Simulation summary

barium rhodium germanide (Ba2Rh2Ge) (No. 15) | r²SCAN | bare Drude plasma energy: 2.62 eV | smallest principal value of unscreened ħω_p: 1.83 eV | lowest plasmon energy: 10.72 eV | solar absorptance α_s (opaque): 49 % | T_lum (film thickness 10 nm): 29 % | width of the hyperbolic region: 0.00 eV
vanadium manganese boride (VMn2B4) (No. 71) | r²SCAN | bare Drude plasma energy: 4.00 eV | smallest principal value of unscreened ħω_p: 3.57 eV | solar absorptance α_s (opaque): 44 % | T_lum (film thickness 10 nm): 21 % | width of the hyperbolic region: 0.00 eV | average interband contribution to Im(ε) in the 800–2500 nm range: 33
strontium yttrium boride (SrYB12) (No. 123) | r²SCAN | bare Drude plasma energy: 3.95 eV | smallest principal value of unscreened ħω_p: 3.22 eV | lowest plasmon energy: 1.53 eV | width of the transparent window on the high-energy side of the plasmon: 0.89 eV | solar absorptance α_s (opaque): 59 % | T_lum (film thickness 10 nm): 81 %
PtCu2Sn4 intermetallic (No. 166) | r²SCAN | bare Drude plasma energy: 6.93 eV | smallest principal value of unscreened ħω_p: 6.53 eV | lowest plasmon energy: 14.29 eV | plasmonic quality factor −ε_1/ε_2 at 633 nm: 0.45 | solar absorptance α_s (opaque): 28 % | T_lum (film thickness 10 nm): 16 %
Y2Pd2B2CN (P4mm) | r²SCAN | bare Drude plasma energy: 4.71 eV | smallest principal value of unscreened ħω_p: 4.45 eV | lowest plasmon energy: 13.20 eV | solar absorptance α_s (opaque): 54 % | T_lum (film thickness 10 nm): 43 % | width of the hyperbolic region: 0.00 eV
calcium rhodium iridium boride (Ca2Rh4IrB4) (No. 69) | r²SCAN | bare Drude plasma energy: 3.57 eV | smallest principal value of unscreened ħω_p: 3.10 eV | lowest plasmon energy: 17.02 eV | plasmonic quality factor −ε_1/ε_2 at 633 nm: 0.01 | solar absorptance α_s (opaque): 49 % | T_lum (film thickness 10 nm): 27 %
Zr2Be2Tl (Cmmm) | r²SCAN | bare Drude plasma energy: 3.39 eV | smallest principal value of unscreened ħω_p: 2.49 eV | lowest plasmon energy: 6.66 eV | solar absorptance α_s (opaque): 46 % | T_lum (film thickness 10 nm): 23 % | width of the hyperbolic region: 0.00 eV
Ca2NiPd3Sb4 (P-4m2) | r²SCAN | bare Drude plasma energy: 4.09 eV | smallest principal value of unscreened ħω_p: 3.40 eV | lowest plasmon energy: 13.71 eV | plasmonic quality factor −ε_1/ε_2 at 633 nm: 0.57 | solar absorptance α_s (opaque): 40 % | T_lum (film thickness 10 nm): 50 %
YGa5 intermetallic (No. 65) | r²SCAN | bare Drude plasma energy: 6.47 eV | smallest principal value of unscreened ħω_p: 5.37 eV | lowest plasmon energy: 13.86 eV | plasmonic quality factor −ε_1/ε_2 at 633 nm: 0.75 | solar absorptance α_s (opaque): 23 % | T_lum (film thickness 10 nm): 10 %
YRh4GaSn2 intermetallic (No. 166) | r²SCAN | bare Drude plasma energy: 4.23 eV | smallest principal value of unscreened ħω_p: 2.84 eV | lowest plasmon energy: 13.66 eV | plasmonic quality factor −ε_1/ε_2 at 633 nm: 0.00 | solar absorptance α_s (opaque): 45 % | T_lum (film thickness 10 nm): 31 %
ScNiRuAl intermetallic (No. 216) | r²SCAN | bare Drude plasma energy: 2.64 eV | lowest plasmon energy: 15.72 eV | plasmonic quality factor −ε_1/ε_2 at 633 nm: 0.00 | solar absorptance α_s (opaque): 44 % | T_lum (film thickness 10 nm): 34 % | average interband contribution to Im(ε) in the 800–2500 nm range: 50
nickel palladium phosphide (Ni5PdP2) (No. 71) | r²SCAN | bare Drude plasma energy: 3.18 eV | smallest principal value of unscreened ħω_p: 2.78 eV | lowest plasmon energy: 19.31 eV | plasmonic quality factor −ε_1/ε_2 at 633 nm: 0.01 | solar absorptance α_s (opaque): 44 % | T_lum (film thickness 10 nm): 26 %